Calculated properties

Formula	Space group	System	Functional	Remark	Result
Al3GaN2PSb	Amm2	-	DFT-r2SCAN	-	N(E) within ~0.4 eV of EF 0.142 states/eV per atom; Ga4N2PSb–Al4N2PSb mixing energy (Amm2 endmembers as reference) -2.308 meV per atom
Mg2Si	Pnma	-	DFT (LDA)	-	N(E) within ~0.4 eV of EF 0.233 states/eV per atom
TaNb2W3Al2	C2	-	rev-vdW-DF2	-	N(E) within ~0.4 eV of EF 0.936 states/eV per atom
RuRh8	I4/mmm	-	DFT-PBEsol	-	N(E) within ~0.4 eV of EF 1.196 states/eV per atom
Ta2Mo2S3Se5	P3m1	neutral S-on-Se antisite (site 1 of 5), 48-atom cell	optB88-vdW	-	N(E) within ~0.4 eV of EF 0.375 states/eV per atom
Fe7Ni	R-3m	neutral iron vacancy (site 2 of 4), cell size N_atoms = 32	DFT-r2SCAN	-	N(E) within ~0.4 eV of EF 0.571 states/eV per atom; spin polarisation near the Fermi level -54.04 %; total spin moment per cell 77.25 μB; maximum atom-resolved spin moment 3.070 μB
IrB3	P6_3/mmc	boron-site carbon (6-fold site), 1/54 substitution	mBEEF	-	N(E) within ~0.4 eV of EF 0.391 states/eV per atom
CaMgCu	P4/nmm	copper-site gold, 12.5% Au doping	PBEsol+D3(BJ)	-	N(E) within ~0.4 eV of EF 0.583 states/eV per atom
IrCoRhAl4	Amm2	-	SCAN	-	N(E) within ~0.4 eV of EF 0.387 states/eV per atom
Mg6CuGa2	P-62m	neutral magnesium vacancy (13-fold site), cell size N_atoms = 27	optB86b-vdW	-	N(E) within ~0.4 eV of EF 0.362 states/eV per atom
Ba9In4	P-1	neutral Ba vacancy (3-fold site), 26-atom cell	DFT-PBEsol	-	N(E) within ~0.4 eV of EF 1.142 states/eV per atom
Ni2In3	P-3m1	nickel-site platinum, 1/12 substitution	DFT-r2SCAN	-	N(E) within ~0.4 eV of EF 0.325 states/eV per atom
Hf4Ti3N7	R3m	nitrogen-site carbon (site 5 of 7), 14.3% C doping	TASK	-	N(E) within ~0.4 eV of EF 0.307 states/eV per atom
Mg7In2Ga	P3m1	-	AM05	-	N(E) within ~0.4 eV of EF 0.362 states/eV per atom
TiGaAl	I4_1/amd	titanium-site zirconium, 1/8 substitution	DFT (LDA)	-	N(E) within ~0.4 eV of EF 0.444 states/eV per atom
CaZnSi	P6_3/mmc	neutral antisite zinc on the calcium sublattice, cell size N_atoms = 24	DFT-r2SCAN	doubtful: the average over energy may be far from the value at the Fermi level itself, and can even change the other way	N(E) within ~0.4 eV of EF 0.186 states/eV per atom
Ba3GaO5	I4/mcm	N substituting for O (14-fold site), 1 in 20	HSEsol	-	N(E) within ~0.4 eV of EF 0.678 states/eV per atom
PdAgS4	P2/c	neutral S-on-Pd antisite, 24-atom cell	HISS	doubtful: the cell's symmetry or starting geometry may have kept it from a lower structure	N(E) within ~0.4 eV of EF 0.386 states/eV per atom
VPd8	I4/mmm	palladium-site gold (next to 10 Pd and 2 V), 1/24 substitution	DFT-HSE06	-	N(E) within ~0.4 eV of EF 0.616 states/eV per atom
CaPtGe	Imm2	platinum-site nickel, 1/8 substitution	DFT-PBEsol	-	N(E) within ~0.4 eV of EF 0.400 states/eV per atom
Ta2NbB6	P-31m	-	DFT-HSE06	-	N(E) within ~0.4 eV of EF 0.273 states/eV per atom
Ti6O	P-31c	-	HSE03	-	N(E) within ~0.4 eV of EF 0.532 states/eV per atom
Mg2PdBi	P4/mmm	neutral palladium vacancy, cell size N_atoms = 32	DFT-PBEsol	-	N(E) within ~0.4 eV of EF 0.352 states/eV per atom
Hf5GaSb3	P6_3/mcm	-	optB88-vdW	-	N(E) within ~0.4 eV of EF 0.423 states/eV per atom